According to HSE06, the N_{O}–N_{O} complex in cubic Y₂O₃ (charge +1, spin 1/2, about C2 symmetry, nucleus: Y with 4 O at 2.25 Å and 2 N at 2.27 Å, 2.27 Å from the atom with the most spin) (remark: the isotropic part lacks core polarization) has a ⁸⁹Y principal hyperfine coupling constant (smallest in magnitude) of 5.05 MHz, an intermediate-magnitude principal value of the ⁸⁹Y hyperfine tensor of 5.63 MHz and a ⁸⁹Y principal hyperfine coupling constant (largest in magnitude) of 5.83 MHz.